DFT results

Crystal	Symmetry	Case	Theory	Remark	Result	lab value
RbV2S2F	P4/mmm	-	r²SCAN	-	formation energy -1.70 eV/atom	-
tripotassium hexafluoroaluminate	Fm-3m	-	r²SCAN+rVV10	-	volume 15.3 Å³/atom	-
K3Sc3Zr2O10	Cm	-	r²SCAN+rVV10	-	magnetic moment 0.00 μB/atom	-
Lu3YTe6	C2/m	-	r²SCAN+rVV10	-	magnetic moment 0.00 μB/atom	-
K2RhO2	Immm	-	HSE	-	largest atomic moment 0.60 μB; magnetisation 0.14 T; lead of parallel spins over the best other order 3 meV per magnetic atom	-
PbB6O4N4	C2	-	r²SCAN	-	shear modulus 41.4 GPa	-
BeZrN2	P3m1	-	r²SCAN	-	volume 10.7 Å³/atom	-
Ca3Mn5O12	R3	-	r²SCAN	-	density 4.40 g/cm³; energy above competing phases 71 meV/atom; cohesive energy 5.26 eV/atom	-
Ni7O8	Fm-3m	double counting: fixed, kelvin: 1200	PBEsol+DMFT at 1200 K with a fixed double counting, paramagnetic	-	paramagnet's largest lasting local moment along one axis by DMFT 1.8 μB	-
Na6NiCl8	Fm-3m	-	r²SCAN+U	-	density 2.33 g/cm³; energy above competing phases 6 meV/atom	-
CH3SCl5	P-1	-	r²SCAN+D4	-	magnetic moment 0.00 μB/atom	-
SrIn4	C2/m	-	r²SCAN	-	formation energy -0.41 eV/atom	-
barium fluorozirconate	Fm-3m	-	r²SCAN	-	centre of the filled Ba p states -7.91 eV	-
Ba2LaFeS5	Fmmm	-	r²SCAN	-	density 4.55 g/cm³; energy above competing phases 4 meV/atom; cohesive energy 5.02 eV/atom	-
NaTaO2	P63/mmc	-	HSE	-	calculated band gap 2.35 eV	-
lithium nickelate	P2/c	-	r²SCAN	-	density 4.87 g/cm³; energy above competing phases 3 meV/atom; cohesive energy 4.53 eV/atom	LiNiO2 (layered, R-3m): density = 4.8 g/cm³ (theoretical (crystallographic) density)
RbBeP	P21/m	-	r²SCAN+rVV10	-	magnetic moment 0.00 μB/atom	-
Li3Zn2ScS5	P3m1	-	r²SCAN	-	formation energy -1.40 eV/atom	-
Li5Fe3S7	R3	-	r²SCAN+rVV10	-	magnetic moment 0.00 μB/atom	-
BaSnP2S6	P21	-	r²SCAN+rVV10	-	formation energy -0.91 eV/atom	-
MgFeO2(OH)	P-3m1	-	HSE	-	band gap by HSE06 3.28 eV	-
MgScAlO4	R3m	-	r²SCAN	-	density 3.54 g/cm³; energy above competing phases 54 meV/atom; cohesive energy 6.33 eV/atom	-
La4Zr3O12	R3	-	r²SCAN	-	density 6.19 g/cm³; cohesive energy 7.19 eV/atom	-
AgCo3CrSe5	R3m	-	the learned potential PET-OMATPES, at its own relaxed structure and not DFT's	-	volume in a learned potential, at its own relaxed structure 21.30 Å³ per atom; formation energy in a learned potential, at its own relaxed structures -0.400 eV per atom; energy above rivals in a learned potential, at its own relaxed structures 40 meV per atom	-
YMnGa	P4/nmm	-	GGA-PBE	-	volume 20.3 Å³/atom	-
MgMnIrO6	P312	-	r²SCAN	-	formation energy -1.64 eV/atom	-
Al3O3N	R-3m	-	r²SCAN	-	shear modulus 149.8 GPa; Young's modulus 370 GPa	Al3O3N (spinel, Fd-3m): Young's modulus = 330 GPa (298 K)
LuNiIn2	Cmcm	-	r²SCAN	-	bulk modulus 95 GPa	-
trilithium niobate	P63mc	-	r²SCAN	-	formation energy -2.61 eV/atom	-
BaTaSe3	P63/mmc	-	GGA-PBE	-	volume 26.8 Å³/atom	-
Ni2Pd3Au2O8	P-1	-	r²SCAN	the magnetic order is undecided	magnetic moment 0.13 μB/atom	-
WC-type molybdenum monocarbide	-	-	r²SCAN	-	volume 10.3 Å³/atom	-